Crystal  System  Method  Remark  (+2/0) charge transition level above the VBM of monoclinic HfO₂ [eV]  Thermodynamic transition level (+2/0) below the monoclinic HfO₂ CBM [eV]  Thermodynamic charge-state transition energy (+2/0) measured from the valence band top of amorphous SiO₂ [eV]  Trap depth below the conduction band of amorphous SiO₂, +2/0 transition [eV]
near-interface O interstitial in the m-HfO₂(001)/a-SiO₂ stack  6.3 Å into the monoclinic HfO2 from interface 1, bonded to 3 Hf + 1 O at charge +2, bonded to 3 Hf at charge -2  HSE06  one site in one model; this method missed its lab check  1.45  4.23  2.02  5.45